Calculated properties

trigonal BiSeBr (P3m1)
functional: TPSS
effective mass of electrons: 0.35 m_e

tetragonal Ti$_4$RuPd (P4/mmm)
functional: MVS
DOS near E$_F$ (about ±0.2 eV): 0.662 states/eV per atom

monoclinic IrNi$_2$InB (P2/m), gallium atom occupying a boron lattice site (GaB), 1 in 6
functional: hybrid DFT (HSE06)
DOS near E$_F$ (about ±0.4 eV): 0.285 states/eV per atom

triclinic ordered MoS₀.₅Se₀.₅Te (P1), P_Se, sublattice concentration 1/6
functional: DFT (r2SCAN)
remark: doubtful: it includes the strain energy of another functional's geometry
energy of substitution: 1.24 eV

monoclinic GdBiO$_4$(001) surface (P2$_1$/c), 7.7 Å film
functional: hybrid DFT (HSE06)
magnetic moment: 1.17 μB per atom

W3Rh5 (Amm2), neutral W vacancy (site 2 of 3), 32-atom cell, W-rich
functional: PET-OMat-S (machine-learned potential)
formation energy: 2.07 eV

rhombohedral PtNi$_3$GeSi$_3$ (R3), antimony atom occupying a germanium lattice site (SbGe), 1 in 4
functional: hybrid DFT (HSE06)
energy of substitution: -0.04 eV

orthorhombic Hf$_2$TiNi$_2$(001) surface (Immm), 12.6 Å film
functional: DFT (LDA)
workfunction: 3.46 eV